Calculated properties

When Ta₄Nb₂MoW₅ in I4mm is calculated with r²SCAN+SOC, the density of states within about 0.4 eV of the Fermi level is 0.732 states/eV per atom.